Simulation summary

ωB97M-V/SMD//B3LYP-D4 with no outer waters gives the formation of [CrO₂F₂] and H₂O from [CrO₂F(OH)] and HF in aqueous solution (remark: not checked against measurements, and ωB97M-V/SMD's mean absolute error on binding constants is 8.1 log units) a log K at 25 °C of -1.8 and a standard reaction free energy ΔG° at 25 °C of 10.0 kJ mol⁻¹.

DLPNO-CCSD(T)/CBS//B3LYP-D4 plus ωB97M-V/SMD solvation with no outer waters predicts that the reaction [Hf(OH)₆]²⁻ + H₄SiO₄ ⇌ [Hf(H₃SiO₄)(OH)₅]²⁻ + H₂O in aqueous solution (ligand, in any protonation state: silicate) (remark: not checked against measurements, and ωB97M-V/SMD's mean absolute error on binding constants is 8.1 log units) has a log K at 25 °C of 8.6.

PBE0-D3(BJ)/SMD//B3LYP-D4 with no outer waters predicts that the aqueous-phase complexation reaction NbO(OH)₃(H₂O)₂ + C₂H₅NO₂ ⇌ NbO(C₂H₄NO₂)(OH)₂(H₂O) + 2 H₂O (ligand, in any protonation state: glycinate) (remark: not checked against measurements, and ωB97M-V/SMD's mean absolute error on binding constants is 8.1 log units) has a log K at 25 °C of 7.4.

r²SCAN-D4/SMD//B3LYP-D4 with no outer waters predicts that the aqueous equilibrium [MoO3(C2H4NO2)(H2O)]⁻ + C2H5NO2 ⇌ [MoO3(C2H4NO2)(C2H5NO2)]⁻ + H2O (ligand, in any protonation state: glycinate) (remark: not checked against measurements, and ωB97M-V/SMD's mean absolute error on binding constants is 8.1 log units) has a log K at 25 °C of 1.4.

DLPNO-CCSD(T)/CBS//B3LYP-D4 plus ωB97M-V/SMD solvation with no outer waters predicts that the aqueous ligand substitution [CrO₂F₂(OH)]⁻ + HF → [CrO₂F₃]⁻ + H₂O (remark: not checked against measurements, and ωB97M-V/SMD's mean absolute error on binding constants is 8.1 log units; a large T1 diagnostic) has a log K at 25 °C of 4.0.

PBE0-D3(BJ)/SMD//B3LYP-D4 with 12 explicit outer waters gives complex formation in water (C₂H₂O₄ + [Sn(OH)₆]²⁻ → [Sn(C₂O₄)(OH)₄]²⁻ + 2 H₂O) (ligand, in any protonation state: oxalate) (remark: not checked against measurements, and ωB97M-V/SMD's mean absolute error on binding constants is 1.8 log units) a log K at 25 °C of 16.5.

PBE0-D3(BJ)/SMD//B3LYP-D4 with 12 explicit outer waters gives the aqueous equilibrium [SiO2(OH)2]²⁻ + HF ⇌ [SiO2F(OH)]²⁻ + H2O (remark: not checked against measurements, and ωB97M-V/SMD's mean absolute error on binding constants is 1.8 log units) a log K at 25 °C of 4.6.

ωB97M-V/SMD//B3LYP-D4 with no outer waters predicts that the aqueous-phase complexation reaction WO₂(OH)₂(H₂O)₂ + C₆H₆O₂ ⇌ WO(C₆H₄O₂)(OH)₂(H₂O) + 2 H₂O (ligand, in any protonation state: catecholate) (remark: not checked against measurements, and ωB97M-V/SMD's mean absolute error on binding constants is 8.1 log units) has a log K at 25 °C of 3.3 and a standard reaction free energy ΔG° at 25 °C of -18.9 kJ mol⁻¹.

PBE0-D3(BJ)/SMD//B3LYP-D4 with 12 explicit outer waters gives the aqueous-phase complexation reaction Zr(OH)₄(H₂O)₂ + C₅H₈O₂ ⇌ Zr(C₅H₇O₂)(OH)₃(H₂O) + 2 H₂O (ligand, in any protonation state: acetylacetonate) (remark: not checked against measurements, and ωB97M-V/SMD's mean absolute error on binding constants is 1.8 log units) a log K at 25 °C of 9.2.

r²SCAN-D4/SMD//B3LYP-D4 with no outer waters gives the aqueous equilibrium [VO2(OH)2]⁻ + HF ⇌ [VO2F(OH)]⁻ + H2O (remark: not checked against measurements, and ωB97M-V/SMD's mean absolute error on binding constants is 8.1 log units) a log K at 25 °C of 8.3.

r²SCAN-D4/SMD//B3LYP-D4 with 12 explicit outer waters gives the aqueous ligand substitution [AsO₂(OH)₂]⁻ + C₄H₆O₆ → [As(C₄H₃O₆)(OH)₃]⁻ + H₂O (ligand, in any protonation state: L-tartrate) (remark: not checked against measurements, and ωB97M-V/SMD's mean absolute error on binding constants is 1.8 log units) a log K at 25 °C of -1.4.

PBE0-D3(BJ)/SMD//B3LYP-D4 with 12 explicit outer waters gives the ligand exchange [Hf(OH)₄(H₂O)₂] + NCS⁻ + H⁺ → [Hf(NCS)(OH)₃(H₂O)₂] + H₂O in water (ligand, in any protonation state: thiocyanate) (remark: not checked against measurements, and ωB97M-V/SMD's mean absolute error on binding constants is 1.8 log units) a log K at 25 °C of 6.7.

PBE0-D3(BJ)/SMD//B3LYP-D4 with 12 explicit outer waters gives the reaction [Ge(OH)₆]²⁻ + C₂H₅NO₂ ⇌ [Ge(C₂H₄NO₂)(OH)₅]²⁻ + H₂O in aqueous solution (ligand, in any protonation state: glycinate) (remark: not checked against measurements, and ωB97M-V/SMD's mean absolute error on binding constants is 1.8 log units) a log K at 25 °C of 0.9.

ωB97M-V/SMD//B3LYP-D4 with no outer waters and a literature proton hydration energy gives the reaction [PtCl₃(OH)(H₂O)₂] + Cl⁻ + H⁺ ⇌ [PtCl₄(H₂O)₂] + H₂O in aqueous solution (remark: not checked against measurements, and ωB97M-V/SMD's mean absolute error on binding constants is 8.1 log units) a log K at 25 °C of 9.3 and a standard reaction free energy ΔG° at 25 °C of -52.9 kJ mol⁻¹.

PBE0-D3(BJ)/SMD//B3LYP-D4 with no outer waters gives the aqueous ligand substitution [SiO(OH)₃]⁻ + C₂H₆O₂ → [SiO(C₂H₅O₂)(OH)₂]⁻ + H₂O (ligand, in any protonation state: ethylene glycol) (remark: not checked against measurements, and ωB97M-V/SMD's mean absolute error on binding constants is 8.1 log units) a log K at 25 °C of 0.4.

ωB97M-V/C-PCM//B3LYP-D4 with no outer waters predicts that the formation of [Hf(CH₄N₂O)(OH)₄(H₂O)] and H₂O from [Hf(OH)₄(H₂O)₂] and CH₄N₂O in aqueous solution (ligand, in any protonation state: urea) (remark: not checked against measurements, and ωB97M-V/SMD's mean absolute error on binding constants is 8.1 log units) has a log K at 25 °C of 3.4.